Computed values

When hexafluoroacetylacetone (enol) adsorbed on bare Mo(110) (coverage 0.89 per nm², intact) is calculated with rev-vdW-DF2, the shortest adsorbate–surface C–Mo distance is 2.17 Å.